r²SCAN gives the V_Y[0] defect (16-fold site) in Y₃RhSi₃ (P1̄) (28-atom cell, from the pure elements) a formation energy E_f of 3.78 eV.
HSE06 predicts that Ni substituting for Rh in MoIr2Rh (Cmcm) (1 in 8) has an energy of substitution of 0.84 eV.
LDA predicts that the (110) face of Pb₃S₂Br₂ (C2/m) (8.0 Å film) (remark: doubtful: it includes the strain energy of another functional's geometry) has a surface energy per unit area of 0.32 J/m2.
LDA gives the (100) surface of Sc2Ti2Ge2N (I4/mmm) (8.0 Å film) a work function of 3.58 eV.
r2SCAN+SOC gives the (001) face of Rh₆Zn₅B (Immm) (18.4 Å film) a work function of 4.71 eV.
rVV10 gives a sheet of PdP₂S₆ (C2) (1 layer) a harmonic mean of the directional hole effective masses of 0.664 m₀.
r²SCAN predicts that the (100) surface of Pd3Bi (Pmma) (16.4 Å film) has a surface energy per unit area of 0.95 J/m2.
HISS gives the (101) face of Sc₃PdGa₂ (P4/mmm) (12.6 Å film) a D(E) averaged from about 0.2 eV below to about 0.2 eV above EF of 0.418 states/eV per atom.
HSE06 gives the (010) face of Sr₂PdAg (P2₁/m) (9.2 Å film) a work function of 2.61 eV.
MACE-MPA-0 (machine-learned potential) predicts that the (010) face of dilithium peroxide (LiO) (Pnma) (9.8 Å film) has a surface energy per unit area of 0.58 J/m2.
PET-MAD-S 1.6 (machine-learned potential) predicts that Cs₂ScAgF₆ (Fm3̄m) has a formation energy per atom of -3.24 eV/atom.
HISS+SOC gives the (110) face of BaCa₃Ge₂ (Pmc2₁) (8.6 Å film) an electron affinity (EA) of 2.02 eV.